Computed values

r2SCAN predicts that the (001) face of Ti₃VC₃ (space group Cmcm) (8.6 Å thick) has a mean distance to the nearest neighbour of 2.020 Å, a distance between the film's outermost nuclei of 6.746 Å and a shortest distance between two atoms of 1.934 Å.

OFR2 predicts that a neutral missing indium atom (v(In)) in ScInGaN₃ (space group Cc) (periodic cell with 36 atoms) has a calculated widest gap near the Fermi level of 1.049 eV and a calculated gap between filled and empty levels of 0.445 eV.

r2SCAN predicts that a neutral missing oxygen atom (v(O)) (next to 1 Ge, 1 Hf and 1 Sn) in HfSnGe₂O₈ (space group C2/m) (36 atoms per supercell, pure elements as reference) has a formation energy of 4.49 eV.

r2SCAN gives W₂Ru₅Ir (space group I4/mmm) a lattice constant a of 5.430 Å and a lattice constant c of 7.667 Å.

BEEF-vdW gives a neutral missing silver atom (v(Ag)) (next to 12 Ag) in Ag₇Al (space group C2/m) (periodic cell with 32 atoms) a density of states within about 0.4 eV of the Fermi level of 0.297 states/eV per atom.

TM predicts that Co11Pd3 (space group P3m1) has a density of states within about 0.4 eV of the Fermi level of 0.854 states/eV per atom, a spin polarisation near the Fermi level of -61.07 % and a largest spin moment on one atom of 1.790 μB.

OFR2 predicts that Y4Au3Zn (space group P4/mmm) has a density of states within about 0.4 eV of the Fermi level of 0.670 states/eV per atom.

HSE06 predicts that BaAgAl₂ (space group C2/m) has a density of states within about 0.4 eV of the Fermi level of 0.588 states/eV per atom.

PBEsol predicts that the (11-20) surface of Ag2Cu4Al (space group R3m) (6.8 Å film) has a surface energy of 1.29 J/m2.

r2SCAN gives the (110) face of Heusler YCu₂In (6.9 Å thick) a density of states within about 0.2 eV of the Fermi level of 0.550 states/eV per atom.

BEEF-vdW gives the (112̄0) face of Tl₂MnSnCl₆ (space group R3̄) (11.1 Å thick) (remark: not the ground state) a largest spin moment on one atom of 4.415 μB.

HSE06 gives the (010) face of Lu₄Hf₃O₁₂ (space group P1̄) (12.1 Å thick) a surface energy of 1.33 J/m2.

PET-OMat-S (machine-learned potential) predicts that the (010) face of Ti₄TaMn (space group C2/m) (8.9 Å thick) has a surface energy of 1.82 J/m2.

r2SCAN predicts that the (11-20) surface of Ba2AuN (space group R-3m) (14.0 Å film) has a surface energy of 0.50 J/m2.

PET-OMat-S (machine-learned potential) predicts that In₂GaAs₃ (space group Cmc2₁) has a volume of 27.6 Å³/atom.

HSE06 gives the (100) surface of Fe2TlSe2 (space group I4/mmm) (7.2 Å film) (remark: doubtful) a work function of 3.71 eV.

HSE06 gives the (010) face of BaV₂O₆ (barium metavanadate) (space group C2/m) (5.6 Å thick) an electron affinity of 3.47 eV.

PBEsol predicts that Pd₃Cu (space group P6₃/mmc) has a density of states within about 0.2 eV of the Fermi level of 1.139 states/eV per atom.

PET-OMat-S (machine-learned potential) predicts that germanium on the arsenic site (Ge(As)) in thortveitite-type calcium pyroarsenate (site fraction 1/6) has a substitution energy of 0.70 eV.

PBEsol gives the (100) face of La₂Cu₂O₅ (space group Pbam) (5.4 Å thick) a surface energy of 1.53 J/m2.

HSE06 gives a neutral Ir vacancy in V6IrGe (space group Pm-3) (32-atom cell) a density of states within about 0.4 eV of the Fermi level of 0.774 states/eV per atom.

PBEsol predicts that the (100) face of Ca₂CuO₃ (dicalcium cuprate) (space group Immm) (4.8 Å thick) has a work function of 3.50 eV.

LDA predicts that the (111) face of Ni (nickel) (12.0 Å thick) has a density of states within about 0.2 eV of the Fermi level of 1.798 states/eV per atom, a spin polarisation near the Fermi level of -80.62 % and a largest spin moment on one atom of 0.696 μB.

HSE06 predicts that strontium on the terbium site (Sr(Tb)) in KTbS₂ (space group R3̄m) (site fraction 1/7) (remark: doubtful) has a calculated widest gap near the Fermi level of 3.127 eV.